Computed values

According to r2SCAN, AlGa3Se2S2 in Pm (remark: doubtful: it includes the strain energy of another functional's geometry) has an energy of mixing from Ga2SeS and Al2SeS in the P2/m structure of -12.67 meV/atom.

At the r2SCAN level, LaCuBN in P4/nmm shows an elastic constant C33 of 225.9 GPa, an elastic constant C44 of 74.93 GPa, a Poisson's ratio (Hill average) of 0.289, a longitudinal speed of sound in a polycrystal of 5.721 km/s, a transverse speed of sound in a polycrystal of 3.116 km/s and an elastic Debye temperature of 433.5 K.

At the PBEsol level, Zn4W2Ti5Sc in I4/mmm shows a lowest optical phonon at the zone centre (negative if imaginary) of 82.28 cm⁻¹.

According to r2SCAN+SOC, HgMoO4 in C2/c (+2.4% biaxial strain in the (100) plane) has a calculated smallest direct gap of 2.893 eV.

At the BEEF-vdW level, RbCsSbF5 in Amm2 shows a calculated band gap of 5.0 eV.

According to HSE06, Nb2CaO6 in C2/m (ε_biax = -1% in the (001) plane) has a calculated band gap of 5.4 eV.

According to r2SCAN, TlPF6 in R-3m (ε_biax = +1.6% in the (0001) plane) has a calculated band gap of 6.6 eV.

At the PET-MAD-S 1.6 (machine-learned potential) level, Hg2Zn3S2Te3 in Imm2 (-2% uniaxial strain along [100]) shows a volume of 27 Å³/atom.

According to r2SCAN, Bi2SrO4 in C2/m (remark: without LO-TO splitting) has a highest zone-center phonon frequency of 515 cm-1.

At the r2SCAN level, SrZnO2 in Cmcm shows a density of 5.576 g/cm³, a mean distance to the nearest neighbour of 2.119 Å, a lattice constant a of 3.345 Å, a lattice constant b of 11.39 Å, a lattice constant c of 5.782 Å and a mean distance from the Sr site to its 6 nearest neighbours of 2.589 Å.

At the MACE-MPA-0 (machine-learned potential) level, PtGe in P2_13 shows a lowest optical phonon at the zone centre (negative if imaginary) of 31.20 cm⁻¹.

At the SevenNet-l3i5 (machine-learned potential) level, ordered In0.5Ga0.5P0.5As0.5 in P3m1 shows a lowest optical phonon at the zone centre (negative if imaginary) of 69.90 cm⁻¹.

According to PET-OMat-S (machine-learned potential), Ir2HfIn in I4/mmm has a volume of 17 Å³/atom.

At the LDA level, GaCd2CuSe4 in I-4 shows a lowest optical phonon at the zone centre (negative if imaginary) of 48.80 cm⁻¹.

At the vdW-DF3-opt2 level, Ge4RuP4 in P1 (ε_biax = +1.5% in the (001) plane) shows a volume of 19 Å³/atom.

At the r2SCAN level, ordered HgSe0.6Te0.4 in R3m (fixed Cd5Se3Te2 cell) (remark: without LO-TO splitting) shows a highest zone-center phonon frequency of 173 cm-1.

At the HSE06 level, Ga3Zn3Pd2AgSr3 in Cm shows a formation energy of -0.5 eV/atom.

According to HSE06, Ga4C3 in R-3m (remark: without LO-TO splitting) has a highest zone-center phonon frequency of 702 cm-1.

At the PBEsol level, AuPd2La in P4/mmm shows a bulk modulus of 126 GPa.

At the HSE06 level, V3Mo2 in R-3m (-1.5% uniaxial strain along [0001]) shows a volume of 14 Å³/atom.

At the r2SCAN level, AlTiTa2N2 in P4/nmm shows a volume of 12 Å³/atom.

At the SevenNet-l3i5 (machine-learned potential) level, Ga3Co2Ir in P4/mmm shows a highest zone-centre vibration of the computed cell of 244.3 cm⁻¹.

At the HSE06 level, LuLiC2O6 in R-3 (+2.4% [0001] uniaxial strain) shows a calculated band gap of 6.6 eV.

At the PBEsol level, SnCdGe2As4 in I-4 (remark: doubtful: the cell and its end members may not have kept one structure) shows an energy of mixing from CdGeAs2 and SnGeAs2 in the I-42d structure of 41.01 meV/atom.